Simulation summary

| Crystal | Case | Method | Remark | top-interface n-type SBH change from its stoichiometric value [eV] |
|---|---|---|---|---|
| polar Pca2_1 Hf₀.₅Zr₀.₅O₂(001) slab between the (110) faces of two molybdenum electrodes shorted together | 8 cation planes thick, ordered alloy, bcc Mo strained to fit the film, abrupt single-domain model, polarization counted from cubic fluorite, with 1/2 N added for each outermost cation at its top interface, polarized toward the top interface | PBEsol on r²SCAN+rVV10 geometries | not checked against measurements | 0.17 |